Simulation summary

Crystal & Symmetry & Method & Remark & Formation energy referenced to the Cm phases of TaNb₃P₄ and TaV₃P₄ [meV per atom] \\
\hline
TaNb₂VP₄ & Cm, #8 & LDA & doubtful: it includes the strain energy of another functional's geometry & 15.66 \\